## amorphous In-Zn oxide (In:Zn = 1:5), Zn atom (bonded to 4 O; 3.68 Å from the defect) at interstitial H (charge -1; as H on metal; nearest metals In at 1.8 Å, Zn at 2.7 Å, In at 2.8 Å, Zn at 2.9 Å and Zn at 2.9 Å)
HSE06 on r2SCAN geometries results
remark: such values missed their lab check; a learned potential made the glass; usually not the lowest form at this charge; includes a lasting rearrangement of the glass; the sign means little, as η is near 1
⁶⁷Zn C_Q: 7.1 MHz

## the reaction AlH(CH3)2* → Al(CH3)2* + H* on Al-terminated θ-CuAl2(001) precovered with 9.6 Cl per nm², 1.46 nm² cell
harmonic transition-state theory on optB88-vdW//rev-vdW-DF2 results
remark: the same calculation in rev-vdW-DF2 missed its lab check on clean surfaces' barriers; the layer has a lower arrangement that the search missed; the surface itself rearranges; the layer rearranges into a higher form than its reference, and a lower one may exist; may include a further rebuilding of the surface; any barrier to entering the layer is left out
log10(s_r) at 300 °C, with s_r the reactive sticking coefficient without blocking by the layer: 0.0

## hydroxylated α-cristobalite SiO2(101) (single silanols, 4.9 OH/nm²), band of the Si-O stretch of OH bonded to Si (mixed with the motion of the slab's own bonds; the higher in wavenumber of 2 such; one mode per cell) at the reacting site after the step Mg-O-H* + HfCl4 → Mg-O-HfCl3* + HCl (earlier: MgCp2 binds at O-H and loses Cp as CpH, then H2O replaces the grafted group's Cp with OH, releasing CpH), 1.6 nm² cell
r2SCAN+rVV10 results
remark: the product may have lower forms
mean bond distance of the stretching bonds: 1.615 Å
k_∥ (Cartesian, interatomic, along the bond): 28.9 eV/Å²
band composition (share of the assigned motion): 71 %

## H_i near the SiO2/Al0.25Ga0.75N interfaces (polar faces of Al0.25Ga0.75N), 2.6 Å into the Al0.25Ga0.75N from interface 2, the N face, (000-1), of Al0.25Ga0.75N against SiO2, bonded to 1 N at charge +1, bonded to 3 Al at charge -1
TASK results
remark: one site in one model; a metastable level in HSE06; the H stays a proton, with its electrons on the stack's own atoms; the same calculation in HSE06 missed its lab check
+1/0 trap level above the Al0.25Ga0.75N valence band edge: 3.53 eV

## amorphous Ga-Zn oxide (Ga:Zn = 5:1), Zn atom (bonded to 4 O; 2.41 Å from the defect) at interstitial H (charge -1; as a hydroxyl; nearest metals Ga at 2.3 Å, Zn at 2.4 Å, Ga at 2.6 Å, Ga at 3.1 Å and Zn at 3.2 Å)
LAK on r2SCAN geometries results
remark: such values missed their lab check; a learned potential made the glass; metals trap two of the electrons
⁶⁷Zn C_Q: 26.9 MHz

## gas-phase ion-pair dissociation e⁻ + C2F5CH2OH → CF3CF2CHOH⁺ + H⁻ + e⁻, parent molecule: 2,2,3,3,3-pentafluoro-1-propanol
CCSD(T)//ωB97X-D3(BJ) results
remark: not checked against measurements
0 K thermochemical threshold energy: 11.49 eV

## bixbyite indium oxide (Ia-3), pair made of substitutional Mo on the In site and substitutional N on the O site, charge +1, spin 1/2, on the In site with 6 O at a mean 2.19 Å, about C1 symmetry, nucleus: In with 6 O at 2.17 to 2.25 Å, 3.44 Å from the atom with the most spin
PBEsol on HSE06 geometries results
remark: not a gapped ground state in this method; the isotropic part lacks core polarization
¹¹⁵In isotropic hyperfine constant: 77.0 MHz
b(¹¹⁵In) (A∥ = a + 2b): 0.74 MHz

## N vacancy near the pseudomorphic Al0.5Ga0.5N/GaN(0001) interface, 4.1 Å into the Al0.5Ga0.5N from interface 2, the N face, (000-1), of GaN against Al0.5Ga0.5N, at a site bonded to 2 Al + 2 Ga
TASK results
remark: one site in one model; the same calculation in HSE06 missed its lab check
effective U for charge state +2: -0.18 eV
effective U for charge state +1: 2.99 eV
effective U for charge state 0: 0.31 eV